Calculated properties

CoSb2-type iridium dinitride, +1.5% uniaxial strain along [100] by GGA-PBEsol => lowest optical phonon frequency at Γ (imaginary shown as negative) 174.1 cm⁻¹
VRh (Cmmm), +1.6% uniaxial strain along [001], other dimensions held by r²SCAN => lowest optical phonon frequency at Γ (imaginary shown as negative) 139.4 cm⁻¹
YB₆ (yttrium hexaboride) (Pm3̄m) by LDA => lowest optical phonon frequency at Γ (imaginary shown as negative) 112.4 cm⁻¹
Ta₄GeSn₃ (Cm) by PET-OMat-S (machine-learned potential) => lowest optical phonon frequency at Γ (imaginary shown as negative) 59.49 cm⁻¹